Calculated properties

Task: estimate the LDA result for Bi4MgO8 (space group P-1) (remark: doubtful: it includes the strain energy of another functional's geometry).
Answer: formation energy per atom -1.53 eV atom⁻¹

Q: What does PET-OMat-S (machine-learned potential) give for Mo4W3Ta2 (space group P-3m1)?
A: The formation energy per atom is -0.12 eV atom⁻¹.

Task: estimate the LDA result for CdSn3S4 (space group P-43m).
Answer: formation energy per atom -0.25 eV atom⁻¹

Task: estimate the OFR2 result for ordered Ge0.9Si0.1 (space group I-4).
Answer: formation energy per atom 0.00 eV atom⁻¹